Simulation summary

r2SCAN run on amorphous multicomponent oxide with In, Ga and Zn cations in a mole ratio of 5:1:6, Zn atom (bonded to 4 O; 3.19 Å from the defect) (the higher in coupling of 2 such) at an O vacancy holding two H (charge 0; as two H on metals; the missing O was bonded to 2 In and 1 Ga; nearest metals Ga at 1.8 Å, In at 2.1 Å, Zn at 3.0 Å, In at 3.2 Å and Zn at 3.4 Å) (remark: such values missed their lab check; a learned potential made the glass; includes a lasting rearrangement of the glass) finished: electric quadrupole interaction constant C_Q(⁶⁷Zn) = -17.5 MHz, asymmetry parameter of the nuclear quadrupole interaction = 0.56